Calculated properties

Compound & System & Theory & Remark & (+3/+2) charge transition level above the VBM of InP [eV] & (+3/+2) charge transition level below the CBM of InP [eV] & Trap energy E$_T$ − E$_V$ for the +3/+2 transition, with respect to the a-Al$_2$O$_3$ valence band [eV] & Thermodynamic transition level (+3/+2), energy below the conduction band minimum of amorphous Al$_2$O$_3$ [eV] & (+2/+1) charge transition level above the VBM of InP [eV] & (+2/+1) charge transition level below the CBM of InP [eV] \\
\hline
a P vacancy near the interface of Al2O3 on In-terminated InP(001) & 4.9 Å into the InP from interface 2, the lower cation-terminated (001) face of InP against Al2O3, at a site bonded to 4 In & HSE06 & one site in one model; a metastable level; this method missed its lab check & 0.48 & 0.84 & 1.75 & 3.69 & 0.12 & 1.20 \\